First-principles data

| Formula | Space group | System | Method | Result |
|---|---|---|---|---|
| LiMoPO | Pmma | biaxial ε∥ = -1.2%, (100) plane | PET-MAD-S 1.6 (machine-learned potential) | atomic volume 13.9 Å^3/atom |
| GeSi6C3 | R3m | at 4.5 GPa | r²SCAN+rVV10 | unit cell dimension a 3.037 Å; c-axis lattice parameter 48.96 Å; density 3.531 g/cc; mean NN distance 1.986 Å; shortest Ge nearest-neighbour distance 2.234 Å; maximum first-shell bond length around germanium 2.234 Å |
| MgCdSn4O6 | Pm | - | MACE-MPA-0+D3(BJ) (machine-learned potential) | ΔHf -1.54 eV per atom |
| Sc3Ni2Ag | P4/mmm | - | GGA-PBEsol | ΔHf -0.44 eV per atom |